DFT results

Task: estimate the r²SCAN+rVV10//rev-vdW-DF2 result for Ir(Me-amd)(CO)2 adsorbed on Ir(111) precovered with 5.0 C2H5 per nm² (1.61 nm² cell, Me-amd: N,N'-dimethylacetamidinate) (remark: the same calculation in rev-vdW-DF2 missed its lab check on clean surfaces).
Answer: adsorption energy (negative if bound) -1.97 eV and change in adsorption energy from the clean surface (positive if weaker) 1.99 eV

Q: What does r²SCAN+rVV10 give for SiH3(NMe2) adsorbed on bare β-Si3N4(10-10) (coverage 0.76 per nm², intact) (remark: not checked against measurements; at best metastable, as a reacted form is lower in r2SCAN+rVV10)?
A: The adsorption energy (negative if bound) is -2.69 eV.

Task: estimate the optB88-vdW//rev-vdW-DF2 result for SiH3Cl adsorbed on Si-terminated RhSi(011) (MnP type, axes b < a < c) carrying 20.2 preadsorbed Rh per nm² (1.58 nm² cell) (remark: the same calculation in rev-vdW-DF2 missed its lab check on clean surfaces; an adsorbed state may be short-lived; it may split as it lands).
Answer: adsorption energy (negative if bound) -0.71 eV

Q: What does rev-vdW-DF2 give for the enol form of acetylacetone adsorbed on the clean TiC(100) surface (coverage 0.82 per nm², intact) (remark: the same calculation in r2SCAN+rVV10 missed its lab check; a bond of the surface opens)?
A: The adsorption energy (negative if bound) is -0.94 eV.